compound, symmetry, case, theory, result
hexagonal niobium diboride, -, -, TPSS, density of states within about 0.4 eV of the Fermi energy 0.334 states/eV per atom
Ca₃LaPt₈, #156, "neutral Pt vacancy (V_Pt) (site 1 of 4), 36-atom cell", PBEsol, density of states within about 0.4 eV of the Fermi energy 0.568 states/eV per atom
GaAl3As3Sb, P3m1, "(11-20) surface, 6.1 Å film", HISS, ionization potential 5.8 eV
La₂RhCo₃As₄, #115, "Sc replacing La (Sc_La), 25% Sc", r2SCAN, density of states within about 0.4 eV of the Fermi energy 0.519 states/eV per atom; spin polarisation of the electronic states near the Fermi level 0.28 %; net spin magnetic moment per cell 2.292 Bohr magnetons; maximum atom-resolved spin moment 1.349 Bohr magnetons
TiV₅Sb₂, #115, "neutral vanadium-on-Ti antisite, 32-atom cell", HSEsol, density of states within about 0.4 eV of the Fermi energy 0.573 states/eV per atom
Sn₂Si₃, #8, "As replacing Sn (As_Sn) (site 1 of 4), 1 in 12", r2SCAN, substitutional energy 0.5 eV
LaCoAs₂, #129, "neutral La vacancy (V_La), 32-atom cell", r²SCAN+rVV10, density of states within about 0.4 eV of the Fermi energy 0.557 states/eV per atom; spin polarisation of the electronic states near the Fermi level 5.65 %; net spin magnetic moment per cell 6.638 Bohr magnetons; maximum atom-resolved spin moment 0.872 Bohr magnetons
TiRhCoZn, #216, -, r2SCAN, formation energy -0.5 eV per atom